First-principles data

PET-OMAD-S (machine-learned potential) run on tetragonal Na3AsTe4 (space group #121), under an applied pressure of 3 GPa finished: V/N = 25.8 A^3/atom